Computed values

Compound  Space group  Case  Functional  Remark  Result
InGa$_2$AlO$_6$  R3, rhombohedral  +0.75% biaxial strain in the (0001) plane  PBE  doubtful: the k-points may have missed a band edge, or a crossing of bands  calculated bandgap energy 2.30 eV
Li3In  Fm-3m  -  PBEsol  -  average volume per atom 17.7 A^3/atom
Al$_3$BSb$_4$  P-43m, cubic  -3% uniaxial strain along [001], other dimensions held  SevenNet-0 (machine-learned potential)  -  strain energy per atom 4.931 meV atom⁻¹; tension-positive uniaxial stress -2.043 GPa
HfZrSnSe$_6$  -  ultrathin sheet, +4.5% biaxial strain in its plane  PBEsol  -  mean distance to the closest neighbouring atom 2.672 Å; vertical height h between the lowest and highest atoms 3.210 Å; d$_{min}$(Se–first shell) 2.622 Å; distance from selenium to the furthest atom in its first coordination sphere 2.860 Å